DFT results

With PET-OMat-S (machine-learned potential), we obtain for Mo6Sn2O [Fm-3m] a lowest optical phonon frequency at Γ (imaginary shown as negative) of 104.4 cm⁻¹.
With DFT-r2SCAN, we obtain for MnFr2I2Cl4 [I4/mmm] a lowest optical phonon frequency at Γ (imaginary shown as negative) of 31.73 cm⁻¹.